According to r2SCAN+rVV10, MgBeTe₂ (P3m1, no. 156) has a density ρ of 4.94 g/cm^3, an energy above the convex hull of competing phases of 41 meV per atom, an atomization energy per atom of 3.38 eV/atom and a density of states at the Fermi level of 0.04 per eV per atom. When NaNbO3 (orthorhombic, Pbcm) is measured, the density is 4.55 g/cm³. At the DFT (r2SCAN) level, ilmenite sodium niobate shows a density ρ of 4.25 g/cm^3 and an atomization energy per atom of 5.95 eV/atom. According to r2SCAN+rVV10, BiCuTiO₄ (Cmme, no. 67) has a density ρ of 6.68 g/cm^3, an energy above the convex hull of competing phases of 137 meV per atom and an atomization energy per atom of 5.23 eV/atom. According to r2SCAN+rVV10, Zn3HfS5 (Pnma) (no spin) has a density ρ of 4.91 g/cm^3 and an atomization energy per atom of 4.23 eV/atom. According to DFT (r2SCAN), MnHf₂TaN₅ (Cmc2₁, no. 36) has a density ρ of 9.68 g/cm^3, an energy above the convex hull of competing phases of 63 meV per atom and an atomization energy per atom of 6.71 eV/atom. At the r2SCAN+U level, Fe₂O(O₂)₂ (I422, no. 97) shows a density ρ of 3.01 g/cm^3 and an energy above the convex hull of competing phases of 278 meV per atom. According to DFT (r2SCAN), BaSc2Sn3 (C2/m) has a density ρ of 5.15 g/cm^3, an energy above the convex hull of competing phases of 179 meV per atom, an atomization energy per atom of 3.88 eV/atom and a density of states at the Fermi level of 0.60 per eV per atom. According to DFT (r2SCAN), CoAl₃O₆ (R3, no. 146) has a density ρ of 4.60 g/cm^3, an energy above the convex hull of competing phases of 24 meV per atom and an atomization energy per atom of 6.04 eV/atom.